| Compound | System | Theory | Remark | Result |
|---|---|---|---|---|
| amorphous InGaZnO4 of low density (5.24 g/cm³) | O atom (neighbours Ga at 1.91 Å (which has 4 O), In at 2.14 Å (5 O), In at 2.25 Å (6 O), In at 2.38 Å (5 O); 2.7 Å from the defect) at an O vacancy holding one H (charge +1; as H on metal; the missing O was bonded to 2 In and 1 Ga; nearest metals Ga at 1.8 Å, In at 2.3 Å, In at 2.4 Å, Ga at 3.3 Å and In at 3.4 Å) | r2SCAN | such values missed their lab check; a learned potential made the glass | ¹⁷O QCC (C_Q) 3.48 MHz; quadrupole asymmetry parameter η 0.67 |
| amorphous 10:1:1 indium-gallium-zinc oxide | O atom (bonded to 4 In; 2.85 Å from the defect) at interstitial H (charge -1; as H on metal; nearest metals In at 1.9 Å, In at 2.2 Å, In at 2.5 Å, In at 3.4 Å and In at 3.6 Å) | LAK on r2SCAN geometries | such values missed their lab check; a learned potential made the glass; usually not the lowest form at this charge; includes a lasting rearrangement of the glass | ¹⁷O QCC (C_Q) 2.54 MHz |
| amorphous 3:1:2 indium-gallium-zinc oxide | O atom (bonded to 2 In and 2 Zn; to 2 In and 1 Zn without the defect; 3.66 Å from the defect) at interstitial H (charge +1; as a hydroxyl; nearest metals Zn at 2.4 Å, In at 2.7 Å, In at 2.7 Å, In at 2.7 Å and Ga at 3.4 Å) | LAK on r2SCAN geometries | such values missed their lab check; a learned potential made the glass | ¹⁷O QCC (C_Q) -2.24 MHz |
| amorphous 2:1:2 indium-gallium-zinc oxide | O atom (bonded to 1 Ga and 3 Zn; 2.97 Å from the defect) at an O vacancy (charge 0; the missing O was bonded to 2 In and 2 Zn; nearest metals Zn at 1.6 Å, Zn at 1.7 Å, In at 1.9 Å, In at 2.6 Å and Ga at 3.4 Å) | HSE06 on r2SCAN geometries | such values missed their lab check; a learned potential made the glass | ¹⁷O QCC (C_Q) 2.39 MHz |
| amorphous oxide of Ga and Zn in the atomic ratio 1:2 | O atom (bonded to 4 Zn; 3.39 Å from the defect) at an O vacancy (charge 0; the missing O was bonded to 1 Ga and 2 Zn; nearest metals Ga at 1.5 Å, Zn at 1.6 Å, Zn at 2.0 Å, Ga at 3.1 Å and Zn at 3.6 Å) | HSE06 on r2SCAN geometries | such values missed their lab check; a learned potential made the glass | ¹⁷O QCC (C_Q) 2.45 MHz |
| amorphous In-Ga oxide (In:Ga = 3:1) | O atom (bonded to 1 In and 2 Ga at 1.82 to 2.08 Å), defect-free, quenched sample 4 | r2SCAN | such values missed their lab check; a learned potential made the glass | ¹⁷O QCC (C_Q) 5.06 MHz; quadrupole asymmetry parameter η 0.32 |
| amorphous 1:1:4 indium-gallium-zinc oxide | O atom (bonded to 1 Ga and 3 Zn at 1.85 to 2.05 Å), melt-quench model no. 1, without defects | r2SCAN | such values missed their lab check; a learned potential made the glass | ¹⁷O QCC (C_Q) -2.37 MHz; quadrupole asymmetry parameter η 0.21 |
| amorphous 1:2:1 indium-gallium-zinc oxide | O atom (bonded to 1 In, 1 Ga and 2 Zn at 1.82 to 2.37 Å), melt-quench model no. 3, without defects | r2SCAN with semicore states | such values missed their lab check; a learned potential made the glass | ¹⁷O QCC (C_Q) 3.62 MHz |
| amorphous 2:1:1 indium-gallium-zinc oxide | O atom (bonded to 3 In and 1 Ga; 2.62 Å from the defect) at an O vacancy holding two H (charge +2; as one H on metal and a hydroxyl; the missing O was bonded to 1 In, 1 Ga and 2 Zn; nearest metals In at 1.8 Å, Zn at 2.0 Å, Zn at 2.2 Å, Ga at 2.4 Å and Zn at 3.6 Å) | LAK on r2SCAN geometries | such values missed their lab check; a learned potential made the glass | ¹⁷O QCC (C_Q) 1.82 MHz |
| amorphous oxide of In and Ga in the atomic ratio 2:1 | O atom (bonded to 3 In at 2.03 to 2.12 Å), melt-quench model no. 1, without defects | r2SCAN | such values missed their lab check; a learned potential made the glass | ¹⁷O QCC (C_Q) 5.07 MHz; quadrupole asymmetry parameter η 0.23 |
| amorphous 1:3:2 indium-gallium-zinc oxide | O atom (bonded to 2 Ga and 1 Zn; 2.64 Å from the defect) at an O vacancy (charge +2; the missing O was bonded to 2 In and 1 Ga; nearest metals Ga at 2.0 Å, Ga at 2.4 Å, In at 2.4 Å, In at 3.0 Å and Ga at 3.0 Å) | r2SCAN | such values missed their lab check; a learned potential made the glass; includes a lasting rearrangement of the glass | ¹⁷O QCC (C_Q) 4.50 MHz; quadrupole asymmetry parameter η 0.73 |
| amorphous In-Ga-Zn oxide (In:Ga:Zn = 1:3:6) | O atom (bonded to 1 In and 2 Ga at 1.82 to 2.13 Å), defect-free, quenched sample 4 | HSE06 on r2SCAN geometries | such values missed their lab check; a learned potential made the glass | ¹⁷O QCC (C_Q) 5.01 MHz |